DFT results

Formula	Space group	Case	Method	Remark	Energy relative to the P3m1 phase [meV per atom]
MgS	P63mc	started as P63mc	PET-OMAD-S (machine-learned potential)	-	-1.42
β-HgS	F-43m	-	DFT (PBEsol)	-	-1.95
AuPbBi	F-43m	-	hybrid DFT (HSE06)	doubtful: it includes the strain energy of another functional's geometry	-46.11
wurtzite CdS	P63mc	started as wurtzite	SevenNet-l3i5 (machine-learned potential)	-	3.55